Calculated properties

Formula  Space group  System  Functional  Result  experimental value
CsHgCl3  Pm-3m  on the lattice of CsPbCl3  MACE-MPA-0 (machine-learned potential)  lowest optical phonon at the zone centre (negative if imaginary) -91.04 cm⁻¹  -
rhombohedral Pt7Mo6  R-3m  -  PET-OMat-S (machine-learned potential)  lowest optical phonon at the zone centre (negative if imaginary) -54.01 cm⁻¹  -
Ga5B3N7P  P3m1  -  rVV10  lowest optical phonon at the zone centre (negative if imaginary) 29.91 cm⁻¹  -
orthorhombic KCsAs3  Fmmm  -  PET-MAD-S 1.6 (machine-learned potential)  lowest optical phonon at the zone centre (negative if imaginary) -35.80 cm⁻¹  -
rhombohedral ordered Cd0.8Hg0.2S0.2Te0.8  R3m  -  PET-OMAD-S (machine-learned potential)  lowest optical phonon at the zone centre (negative if imaginary) 16.96 cm⁻¹  -
cubic HfSiO4  F-43m  uniaxially strained by +2.4% along [110], zero transverse strain  r2SCAN  lowest optical phonon at the zone centre (negative if imaginary) 94.40 cm⁻¹; mean electronic relative permittivity 2.159; long-wavelength refractive index (mean over directions) 1.469  unstrained HfSiO4 (phase not stated): electronic permittivity 3.8
hexagonal BeHgP  P63/mmc  -  optPBE-vdW  lowest optical phonon at the zone centre (negative if imaginary) -84.32 cm⁻¹  -
Ag4TiTe4  I-42m  -  PET-OMat-S (machine-learned potential)  lowest optical phonon at the zone centre (negative if imaginary) 33.19 cm⁻¹  -